| crystal | symmetry | system | functional | remark | volume [Å3/atom] |
|---|---|---|---|---|---|
| Ag3PSe4 | P-43m | - | r2SCAN | - | 25.2 |
| Os2Fe4GaSn | Amm2 | ε_biax = +1.2% in the (010) plane | PBEsol | - | 13.5 |
| CaMgMn4O10 | Amm2 | - | r2SCAN | not the ground state | 12.9 |
| Co5SnAs2 | Immm | - | r2SCAN | - | 13.3 |